First-principles data

We ran HSE06 (on a learned potential's structures, which DFT didn't relax again where its forces were small, with any size correction from that potential's own relaxations, and in HSE06's lattice) on Ba2FeTaO6 [Fm-3m] (ion: H, by: interstitial, directions: 3) and found that its migration barrier for interstitial H in all three directions, by HSE06 is 0.67 eV.

When CaMnP4O12 [C2/c] is calculated with a search for hops corrected in HSE06 (with a learned potential, which alone relaxed some or all structures), the migration barrier for interstitial H in all three directions, by HSE06 is 0.79 eV.

When DyPaO4 [P4/mmm] is calculated with a search for hops corrected in HSE06 (with a learned potential, which alone relaxed some or all structures), the migration barrier for interstitial H in all three directions, by HSE06 is 0.64 eV.

When ScVO4 [Cmcm] (ion: H, by: interstitial, directions: 3) is calculated with HSE06 (on a learned potential's structures, which DFT didn't relax again where its forces were small, with any size correction from that potential's own relaxations, and in HSE06's lattice), the migration barrier for interstitial H in all three directions, by HSE06 is 1.25 eV.

When scheelite ThGeO4 (ion: H, by: interstitial, directions: 3) is calculated with a search for hops corrected in HSE06 (with a learned potential, which alone relaxed some or all structures), the migration barrier for interstitial H in all three directions, by HSE06 is 1.09 eV.

We ran HSE06 (on a learned potential's structures, which DFT didn't relax again where its forces were small, with any size correction from that potential's own relaxations, and in HSE06's lattice) on rock-salt CaO [Fm-3m] (ion: H, by: interstitial, directions: 3) and found that its migration barrier for interstitial H in all three directions, by HSE06 is 0.63 eV.

When gamma-Fe2SiO4 (ion: H, by: interstitial, directions: 3) is calculated with HSE06 (on a learned potential's structures, which DFT didn't relax again where its forces were small, with any size correction from that potential's own relaxations, and in HSE06's lattice), the migration barrier for interstitial H in all three directions, by HSE06 is 0.16 eV.

When corundum-type V2O3 (ion: H, by: interstitial, directions: 3) is calculated with HSE06 (on a learned potential's structures, which DFT didn't relax again where its forces were small, with any size correction from that potential's own relaxations, and in HSE06's lattice), the migration barrier for interstitial H in all three directions, by HSE06 is 0.63 eV.

When CaMnO3 [Pnma] (ion: H, by: interstitial, directions: 3) is calculated with a search for hops corrected in HSE06 (with a learned potential, which alone relaxed some or all structures), the migration barrier for interstitial H in all three directions, by HSE06 is 0.44 eV.

We ran a search for hops corrected in HSE06 (with a learned potential, which alone relaxed some or all structures) on Ga2O3 [Ia-3] (ion: H, by: interstitial, directions: 3) and found that its migration barrier for interstitial H in all three directions, by HSE06 is 0.55 eV.

We ran a search for hops corrected in HSE06 (with a learned potential, which alone relaxed some or all structures) on beta-SO3 [P21/c] (ion: H, by: interstitial, directions: 3) (remark: here with no correction for the supercell's size) and found that its migration barrier for interstitial H in all three directions, by HSE06 is 0.22 eV.

When rhombohedral perovskite KNbO3 (ion: H, by: interstitial, directions: 3) is calculated with a search for hops corrected in HSE06 (with a learned potential, which alone relaxed some or all structures), the migration barrier for interstitial H in all three directions, by HSE06 is 0.63 eV.